Calculated properties

Ni4Au3 (space group I4/mmm, tetragonal) was studied in r2SCAN+rVV10 (remark: doubtful: it includes the strain energy of another functional's geometry), where its energy of formation equals 0.10 eV/atom.
V2Pt9Ga (space group P4/mmm, tetragonal) was studied in r2SCAN meta-GGA (remark: doubtful: it includes the strain energy of another functional's geometry), where its energy of formation equals -0.51 eV/atom.